Computed values

ordered NiGa0.5Al0.5 (P63/mmc, No. 194)
functional: HSE06
remark: doubtful: it includes the strain energy of another functional's geometry
E_form: -0.5 eV/atom

TaTi2W3 (P3m1, No. 156)
functional: EAM (force field)
G_H: 85.87 GPa
Young's modulus (Voigt–Reuss–Hill average): 223.0 GPa
stiffness matrix element C11: 319.4 GPa
stiffness matrix element C12: 123.5 GPa
stiffness matrix element C13: 107.6 GPa
stiffness matrix element C33: 343.4 GPa